Computed values

Q: What does LAK give for titanium palladium germanide (TiPdGe) in Pnma, #62 (r2SCAN structure, axes b < a < c) (remark: its Fermi surface is small, so slight doping could change this greatly)?
A: The ballistic conductance per unit area across the (111) plane is 0.0495 ×10¹⁵ S/m².

Task: estimate the LAK result for the La-Au compound LaAu in Pnma, #62 (r2SCAN structure, axes b < c < a).
Answer: ballistic conductance per unit area across the (001) plane 0.326 ×10¹⁵ S/m², ballistic conductance per unit area across the (100) plane 0.299 ×10¹⁵ S/m², ballistic conductance per unit area across the (010) plane 0.282 ×10¹⁵ S/m², ballistic conductance per unit area across the (110) plane 0.294 ×10¹⁵ S/m², ballistic conductance per unit area across the (101) plane 0.335 ×10¹⁵ S/m² and ballistic conductance per unit area across the (011) plane 0.300 ×10¹⁵ S/m²

Task: estimate the LAK result for silver antimonide (Ag3Sb) in Pmmn, #59 (r2SCAN structure, axes a < c < b).
Answer: ballistic conductance per unit area across the (001) plane 0.143 ×10¹⁵ S/m², ballistic conductance per unit area across the (100) plane 0.193 ×10¹⁵ S/m², ballistic conductance per unit area across the (010) plane 0.153 ×10¹⁵ S/m², ballistic conductance per unit area across the (110) plane 0.186 ×10¹⁵ S/m², ballistic conductance per unit area across the (101) plane 0.180 ×10¹⁵ S/m² and ballistic conductance per unit area across the (011) plane 0.155 ×10¹⁵ S/m²

Q: What does LAK give for C14 Cr2Ta (r2SCAN structure)?
A: The ballistic conductance per unit area across the (0001) plane is 0.659 ×10¹⁵ S/m², the ballistic conductance per unit area across the (10-10) plane is 0.507 ×10¹⁵ S/m², the ballistic conductance per unit area across the (11-20) plane is 0.524 ×10¹⁵ S/m² and the ballistic conductance per unit area across the (10-11) plane is 0.543 ×10¹⁵ S/m².

Task: estimate the r²SCAN result for lanthanum nickel silicide (LaNiSi) in I4_1md, #109 (r2SCAN structure).
Answer: ballistic conductance per unit area across the (001) plane 0.245 ×10¹⁵ S/m², ballistic conductance per unit area across the (100) plane 0.387 ×10¹⁵ S/m², ballistic conductance per unit area across the (110) plane 0.416 ×10¹⁵ S/m², ballistic conductance per unit area across the (101) plane 0.382 ×10¹⁵ S/m² and ballistic conductance per unit area across the (111) plane 0.410 ×10¹⁵ S/m²

Q: What does LAK give for Ru2P (diruthenium phosphide) in Pnma, #62 (r2SCAN structure, axes b < a < c)?
A: The ballistic conductance per unit area across the (001) plane is 0.339 ×10¹⁵ S/m², the ballistic conductance per unit area across the (100) plane is 0.378 ×10¹⁵ S/m², the ballistic conductance per unit area across the (010) plane is 0.307 ×10¹⁵ S/m², the ballistic conductance per unit area across the (110) plane is 0.322 ×10¹⁵ S/m², the ballistic conductance per unit area across the (101) plane is 0.355 ×10¹⁵ S/m² and the ballistic conductance per unit area across the (011) plane is 0.298 ×10¹⁵ S/m².

Task: estimate the r2SCAN with spin–orbit coupling result for the Hf-Al compound Hf4Al3 in P6/mmm, #191 (r2SCAN structure).
Answer: ballistic conductance per unit area across the (0001) plane 0.460 ×10¹⁵ S/m², ballistic conductance per unit area across the (10-10) plane 0.219 ×10¹⁵ S/m², ballistic conductance per unit area across the (11-20) plane 0.223 ×10¹⁵ S/m² and ballistic conductance per unit area across the (10-11) plane 0.372 ×10¹⁵ S/m²

Task: estimate the GGA-PBEsol result for L12 Ir3Nb (r2SCAN structure).
Answer: ballistic conductance per unit area across the (001) plane 0.637 ×10¹⁵ S/m², ballistic conductance per unit area across the (110) plane 0.603 ×10¹⁵ S/m² and ballistic conductance per unit area across the (111) plane 0.618 ×10¹⁵ S/m²

Q: What does r²SCAN give for CrB-type AlHf (r2SCAN structure, axes a < c < b)?
A: The ballistic conductance per unit area across the (111) plane is 0.730 ×10¹⁵ S/m².

Q: What does GGA-PBEsol give for LaRu3Si2 in P6/mmm (r2SCAN structure)?
A: The ballistic conductance per unit area across the (0001) plane is 0.315 ×10¹⁵ S/m², the ballistic conductance per unit area across the (10-10) plane is 0.190 ×10¹⁵ S/m², the ballistic conductance per unit area across the (11-20) plane is 0.189 ×10¹⁵ S/m² and the ballistic conductance per unit area across the (10-11) plane is 0.297 ×10¹⁵ S/m².

Q: What does r²SCAN give for B19 AuCd in Pmma (remark: not checked against measurements)?
A: The ballistic conductance per unit area across the (001) plane is 0.778 ×10¹⁵ S/m², the ballistic conductance per unit area across the (100) plane is 0.815 ×10¹⁵ S/m², the ballistic conductance per unit area across the (010) plane is 0.809 ×10¹⁵ S/m², the ballistic conductance per unit area across the (110) plane is 0.810 ×10¹⁵ S/m², the ballistic conductance per unit area across the (101) plane is 0.814 ×10¹⁵ S/m² and the ballistic conductance per unit area across the (011) plane is 0.790 ×10¹⁵ S/m².

Q: What does RPBE give for B2 ScRu in Pm-3m (remark: not checked against measurements)?
A: The ballistic conductance per unit area across the (001) plane is 1.04 ×10¹⁵ S/m², the ballistic conductance per unit area across the (110) plane is 1.18 ×10¹⁵ S/m², the ballistic conductance per unit area across the (111) plane is 1.23 ×10¹⁵ S/m² and the mean ballistic G/A, averaged over all planes is 1.16 ×10¹⁵ S/m².